When interstitial O in Al7BN8 in Cm (an ordered alloy) is calculated with HSE06 (remark: a lower state may be missing; the guest may have taken a host atom's site; this method missed its lab check on levels), the PL band width W(300 K) for electron capture by the +1 state is 0.84 eV.
We ran r²SCAN on Bi at the Cu Σ3 (111)[1-10] symmetric tilt GB (fcc) (areal solute density 1/0.66 nm⁻²) (remark: this method missed its lab check) and found that its segregation energy at the most stable site, relative to a substitutional site in bulk Cu (negative = favorable segregation) is 0.03 eV.